First-principles data

metathesis reaction NiCl₂ + SiH₂I₂ → NiClI + SiH₂ClI in the gas phase by ωB97X-D3(BJ) → reaction entropy ΔSr (298 K, 1 bar) 10.8 J/(mol K), zero-point energy correction to the reaction enthalpy 1.0 kJ mol⁻¹
gas-phase protolysis Mo((CH3)3CN)2Cl2 + HCOOH → Mo((CH3)3CN)2(HCOO)Cl + HCl by ωB97X-D3(BJ) → reaction entropy ΔSr (298 K, 1 bar) -25.3 J/(mol K), zero-point energy correction to the reaction enthalpy -11.1 kJ mol⁻¹
gas-phase reaction SiHCl₃ + HBr → SiHBrCl₂ + HCl by ωB97X-D3(BJ) → reaction entropy ΔSr (298 K, 1 bar) 8.8 J/(mol K), zero-point energy correction to the reaction enthalpy 0.5 kJ mol⁻¹
the gas-phase ligand exchange SnCl4 + GeH4 → SnHCl3 + GeH3Cl by ωB97X-D3(BJ) → reaction entropy ΔSr (298 K, 1 bar) 26.8 J/(mol K), zero-point energy correction to the reaction enthalpy 1.8 kJ mol⁻¹
gas-phase reaction Ti(OH)₃I + H₂O → Ti(OH)₄ + HI by ωB97X-D3(BJ) → reaction entropy ΔSr (298 K, 1 bar) -4.0 J/(mol K), zero-point energy correction to the reaction enthalpy -10.3 kJ mol⁻¹
the gas-phase ligand exchange BHCl2 + BH3 → BH2Cl + BH2Cl by ωB97X-D3(BJ) → reaction entropy ΔSr (298 K, 1 bar) 12.4 J/(mol K), zero-point energy correction to the reaction enthalpy 3.0 kJ mol⁻¹
gas-phase reaction HfI4 + SiH3NHSiH3 → Hf(N(SiH3)2)I3 + HI, second reactant: a molecular model of an imide bridge; surface modeled: silicon nitride by ωB97X-D3(BJ) (remark: the new group bends back onto the metal, which a surface may not allow) → reaction entropy ΔSr (298 K, 1 bar) -19.1 J/(mol K)
the gas-phase ligand exchange HfH2(CH3O)2 + BH3 → HfH3(CH3O) + BH2OCH3 by ωB97X-D3(BJ) → reaction entropy ΔSr (298 K, 1 bar) -7.3 J/(mol K), zero-point energy correction to the reaction enthalpy 4.5 kJ mol⁻¹
vapor-phase conversion of Rh(CH₂CHCH₂)(CO)₂ into RhH(CH₂CHCH₂)(GeH₃)(CO)₂ via GeH₄ oxidative addition by ωB97X-D3(BJ) (remark: a species has a lower, rearranged form) → reaction entropy ΔSr (298 K, 1 bar) -143.9 J/(mol K), zero-point energy correction to the reaction enthalpy 8.7 kJ mol⁻¹
gas-phase silylation Cu(iPr-amd) + SiH2Cl2 → Cu(SiHCl2) + HiPr-amd, HiPr-amd: N,N'-diisopropylacetamidine, iPr-amd: N,N'-diisopropylacetamidinate by ωB97X-D3(BJ) → reaction entropy ΔSr (298 K, 1 bar) 24.1 J/(mol K), zero-point energy correction to the reaction enthalpy 9.9 kJ mol⁻¹
gas-phase insertion reaction of GeH₂ with TiCl₄ giving Ti(GeH₂Cl)Cl₃ by ωB97X-D3(BJ) (remark: the bond is only partly broken in the product) → reaction entropy ΔSr (298 K, 1 bar) -141.4 J/(mol K), zero-point energy correction to the reaction enthalpy 12.9 kJ mol⁻¹
gas-phase reaction W(OH)F₅ + H₂O → W(OH)₂F₄ + HF by ωB97X-D3(BJ) → reaction entropy ΔSr (298 K, 1 bar) -8.8 J/(mol K), zero-point energy correction to the reaction enthalpy -1.2 kJ mol⁻¹
gas-phase ligand exchange W((CH3)3CN)2(N(CH3)2)2 + BH3 → WH((CH3)3CN)2(N(CH3)2) + BH2N(CH3)2 by ωB97X-D3(BJ) → reaction entropy ΔSr (298 K, 1 bar) 14.3 J/(mol K), zero-point energy correction to the reaction enthalpy 12.4 kJ mol⁻¹
the gas-phase protolysis IrH2F4 + H2 → IrH3F3 + HF by ωB97X-D3(BJ) (remark: a species has a lower, rearranged form; a species is a high-lying quartet, not what would really form) → reaction entropy ΔSr (298 K, 1 bar) 31.7 J/(mol K), zero-point energy correction to the reaction enthalpy 11.9 kJ mol⁻¹
gas-phase protonolysis Ir(acac)(cod) + H₂O₂ → Ir(OOH)(cod) + Hacac, Hacac: acetylacetone (enol), acac: acetylacetonate, cod: 1,5-cyclooctadiene by ωB97X-D3(BJ) (remark: a species has a lower, rearranged form; a species is a high-lying singlet, not what would really form) → reaction entropy ΔSr (298 K, 1 bar) 28.5 J/(mol K), zero-point energy correction to the reaction enthalpy 0.5 kJ mol⁻¹
gas-phase reaction Hf(NEt2)(OMe)3 → Hf(OMe)3 + NEt2 by PBE0-D3(BJ) (remark: not checked against measurements) → ΔrS(298 K, 1 bar) 193 J/(mol K)
vapor-phase ligand-exchange reaction of Hf(N(CH₃)₂)4 with BCl₃ to Hf(N(CH₃)₂)3Cl + BCl₂N(CH₃)₂ by ωB97X-D3(BJ) → reaction entropy ΔSr (298 K, 1 bar) -3.5 J/(mol K), zero-point energy correction to the reaction enthalpy 10.0 kJ mol⁻¹
gas-phase reaction In(CH₃)₃ + CH₃CH₂OH → In(CH₃CH₂O)(CH₃)₂ + CH₄ by ωB97X-D3(BJ) → reaction entropy ΔSr (298 K, 1 bar) -35.4 J/(mol K), zero-point energy correction to the reaction enthalpy 0.3 kJ mol⁻¹
vapor-phase conversion of RuH₂(PF₃)₃ into RuH₃(CH₃O)(PF₃)₃ via CH₃OH oxidative addition by ωB97X-D3(BJ) (remark: a species has a lower, rearranged form; a species is a high-lying quintet, not what would really form) → reaction entropy ΔSr (298 K, 1 bar) -96.4 J/(mol K), zero-point energy correction to the reaction enthalpy -22.2 kJ mol⁻¹
metathesis reaction NbH₂Cl₃ + BH₃ → NbH₃Cl₂ + BH₂Cl in the gas phase by ωB97X-D3(BJ) → reaction entropy ΔSr (298 K, 1 bar) 6.5 J/(mol K), zero-point energy correction to the reaction enthalpy 1.5 kJ mol⁻¹
SiH₃N(CH₃)₂ + NH₂ → SiH₃N(CH₂)(CH₃) + NH₃ (abstraction, gas phase) by ωB97X-D3(BJ) → reaction entropy ΔSr (298 K, 1 bar) 9.6 J/(mol K), zero-point energy correction to the reaction enthalpy 3.4 kJ mol⁻¹
gas-phase reaction Hf(OH)F₃ + H₂O → Hf(OH)₂F₂ + HF by ωB97X-D3(BJ) → reaction entropy ΔSr (298 K, 1 bar) 3.3 J/(mol K), zero-point energy correction to the reaction enthalpy -4.5 kJ mol⁻¹